Task: estimate the r²SCAN result for an O atom (bonded to 1 In and 3 Ga; 3.16 Å from the defect) at an O vacancy holding two H (charge 0; as two H on metals; the missing O was bonded to 2 In, 1 Ga and 1 Zn; nearest metals In at 2.1 Å, Zn at 2.2 Å, Ga at 2.3 Å, In at 2.6 Å and Zn at 3.0 Å) in amorphous InGaZnO4 (a-InGaZnO4) (remark: not checked against measurements; a learned potential made the glass; with the core hole its sign may differ).
Answer: initial-state O 1s binding-energy shift (relative to its element's mean in the defect-free film) 0.41 eV and initial-state O 1s binding-energy shift (relative to the same atom without the defect) 0.07 eV